* (0001)-oriented C$_{4}$NTi$_{5}$ surface (space group R$\bar{3}$m), a half layer of N termination above Ti: r²SCAN work function 5.13 eV
* Ga$_{2}$SSi (space group I$\bar{4}$2d), N-for-Si substitution (NSi): DD-RSH-CAM transition level above valence band (+1/-1) 1.52 eV, transition level below conduction band (+1/-1) 0.60 eV
* (11$\bar{2}$0)-oriented HfN$_{2}$Zn surface (space group P3m1), HfN2Zn termination above HfN2Zn: r²SCAN surface energy 1.71 J/m²
* (110)-oriented BaHo$_{2}$O$_{5}$Pd surface (space group P4/mbm), a half layer of Ba$_{2}$O$_{2}$ termination above Ho, from the bulk band edges: HSE (remark: 4f levels left out) ionization potential 3.97 eV
* β-Ga$_{2}$O$_{3}$ (space group C2/m), defect pair of a S-for-O substitution and H at an interstitial site (S$_{O}$–H$_{i}$): r²SCAN (remark: S_O–H_i(+5) may not be converged; the host may rearrange around S_O–H_i(+5)) metastable transition level above valence band (+5/+4) 0.45 eV
* (110)-oriented As$_{3}$Ir surface (space group Im$\bar{3}$), a half layer of As termination above 2 As, from the bulk band edges: HSE ionization potential 4.52 eV
* chalcopyrite CdSnP2 (space group I-42d), neutral Cd vacancy, Cd-rich: r2SCAN+rVV10 formation energy 2.91 eV
* Ca2ZnAsN (space group P21/m), (001) surface, ending in Ca over As: r²SCAN surface energy 0.75 J/m²
* monoclinic AlNbO$_{4}$, antisite Nb on the Al sublattice (NbAl): HSE transition level above valence band (+2/+1) 3.61 eV, transition level below conduction band (+2/+1) 1.51 eV
* Cu2CdGeSe2S2 (space group C2), (001) surface, ending in half a plane of Cd over Se, from the bulk band edges: HSE electron affinity 4.22 eV
* CrHfSe$_{4}$ (space group P2/m): r2SCAN+rVV10 exfoliation energy 21.8 meV/Å², exfoliation energy 82 meV/atom, layer states at Fermi level 0.38 per eV per atom, layer work function 6.13 eV, layer net moment 2.42 μB per formula unit
* (010)-oriented Au$_{7}$Rb$_{3}$ surface (space group Cmmm), 2 Au termination above Rb and, on the other side, Rb termination above 2 Au: r²SCAN mean surface energy 0.51 J/m², mean tensile surface stress averaged over directions 0.7 N/m